Crystal; Functional; Remark; Result
reaction Hf(N(CH3)2)3Cp(NH)* → Hf(N(CH3)2)3(Cp)* + NH* on Hf/N-terminated HfN(100); RPBE//rev-vdW-DF2; a much lower path may exist; reaction barrier measured from the adsorbed reactant 2.61 eV
the reaction SiHCl* → SiCl* + H* on Rh(100); rev-vdW-DF2; "this method missed its lab check; the saddle is mainly another motion than the bond's breaking"; reaction barrier measured from the adsorbed reactant 0.30 eV
the reaction AlI3* → AlI2* + I* on Al/Cu-terminated η2-CuAl(001) (axes b < c < a); optB88-vdW//rev-vdW-DF2; the same calculation in rev-vdW-DF2 missed its lab check; "reaction barrier measured from the adsorbed reactant 0.13 eV; apparent activation energy relative to the gas-phase reactant -2.47 eV"
reaction Al(N(CH3)2)3Cl* → Al(N(CH3)2)2Cl* + N(CH3)2* on Al/Cu-terminated θ-CuAl2(101); rev-vdW-DF2; "this method missed its lab check; the surface itself rearranges; the barrier may be too low, as DFT didn't follow the whole path"; reaction barrier measured from the adsorbed reactant 0.15 eV